r2SCAN meta-GGA gives Ba12O20Sr [I4mm] a theoretical E_gap of 1.77 eV.
HSEsol gives LiLuY2Al2Hf2O12 [I-42d] a formation enthalpy of -3.53 eV atom⁻¹.